Computed values

Compound  Case  Method  Remark  Bond dissociation energy at 0 K [eV]
the gas-phase dissociation SiMe2F → SiMe2 + F  -  ωB97M-V//ωB97X-D3(BJ)  not checked against measurements  5.38
gas-phase dissociation CHF=CH → CHF + CH  parent molecule: 2-fluorovinyl radical  ωB97M-V//ωB97X-D3(BJ)  not checked against measurements  6.31